{"formula": "hexagonal Ta2WNbP4", "sg": "No. 187", "xc": "RPA@r2SCAN", "E_form [eV per atom]": -0.9}
{"formula": "cubic MoRuNiAl", "sg": "No. 216", "xc": "DFT-HSE06", "near-Fermi-level density of states (DOS, window half-width ≈ 0.2 eV) [states/eV per atom]": 0.415, "spin polarization near the Fermi level [%]": 56.21, "maximum site-projected spin moment [Bohr magnetons]": 1.341}
{"formula": "orthorhombic LaInSe2", "sg": "No. 38", "xc": "mBEEF", "volume per atom [Å3/atom]": 27}
{"formula": "tetragonal Ca3AlO4F", "sg": "No. 140", "xc": "DFT-r2SCAN", "lowest Γ-point phonon frequency excluding acoustic modes (imaginary reported as negative) [cm⁻¹]": 51.93, "mean electronic dielectric constant ε_∞": 3.236, "directionally averaged long-wavelength refractive index": 1.799, "optical anisotropy Δn (n_e − n_o)": -0.006}
{"formula": "CaLaPt", "sg": "Cmcm", "xc": "DFT-r2SCAN", "remark": "without LO-TO splitting", "highest-frequency Γ mode without LO–TO splitting [cm⁻¹]": 180}
{"formula": "trigonal Zr4Si2CN", "sg": "No. 164", "xc": "r2SCAN+SOC", "E_form [eV per atom]": -1.1}
{"formula": "tetragonal Cs2CdO2", "sg": "No. 139", "case": "in the Rb2CdO2 lattice", "xc": "revTPSS", "calculated band-gap energy [eV]": 1.9}
{"formula": "rhombohedral HfPtS2", "sg": "No. 166", "xc": "HISS", "near-Fermi-level density of states (DOS, window half-width ≈ 0.2 eV) [states/eV per atom]": 0.310, "mean Fermi velocity ⟨v_F⟩ [10⁵ m/s]": 3.567}